r2SCAN ΔSCF on r2SCAN+rVV10 geometries run on low-cristobalite SiO2 (101) facet terminated by single silanols at 4.9/nm², surface O atom (bonded to Si; accepting 2 H bonds from O; 0.4 Å below the adsorbate-free surface's top heavy atom) beside reacted 1,3-dimethylimidazol-2-ylidene (turned into C5H9N2 (with H from the slab, with no bond to the surface)), coverage 0.61 × 10¹⁴ cm⁻² (remark: its lab check passed, but had no case like this; other products may be lower) finished: O 1s core-level binding energy (CLBE, from the surface's pre-adsorption vacuum level, aligned to one measured peak) = 535.27 eV, O 1s core-level shift with respect to the substrate line = -2.71 eV, initial-state component of the O 1s binding energy shift with respect to the substrate line = -2.01 eV, final-state (screening) contribution to the O 1s binding energy shift from the substrate line = -0.70 eV
HSE06 ΔSCF on r2SCAN+rVV10 geometries run on hydroxylated m-HfO2(-111) with terminal and bridging OH coverages of 2.3 and 2.3 nm⁻², surface O atom (bonded to 2 H and 2 Hf; donating an H bond to O; 0.5 Å below the adsorbate-free surface's top heavy atom) beside reacted SOCl2 (split into ClOS (on Hf and O) and Cl (on Hf)), coverage 0.76 × 10¹⁴ cm⁻² (remark: its lab check passed, but had no case like this; other products may be lower) finished: O 1s core-level binding energy (CLBE, from the surface's pre-adsorption vacuum level, aligned to one measured peak) = 539.57 eV, O 1s core-level shift with respect to the substrate line = 4.38 eV
HSE06 ΔSCF on r2SCAN+rVV10 geometries run on clean (0001)-oriented α-Al2O3 surface, O atom (bonded to C, and to Al of the surface; one of 2 alike) of intact adsorbed CO2, coverage 0.73 × 10¹⁴ cm⁻² finished: O 1s core-level binding energy (CLBE, from the surface's pre-adsorption vacuum level, aligned to one measured peak) = 538.17 eV, O 1s core-level shift with respect to the substrate line = 2.93 eV